Simulation summary

α-cristobalite SiO2(101) with 4.9 single silanols per nm², band of the symmetric Si-C stretch of CH3 bonded to Si (mixed with the symmetric Si-O stretch of O bonded to two Si; one mode per cell) at the reacting site before the step O-SiMe3* + MgCp2 → O-Mg(C5H5)* + Si(C5H5)Me3 (earlier: SiMe3(NMe2) binds at O-H and loses NMe2 as HNMe2), 1.6 nm² cell | r2SCAN+rVV10 (remark: not checked against measurements; less sure, as it couples to atoms that were held) | infrared intensity (per cell, field normal to the surface) 5.9 km/mol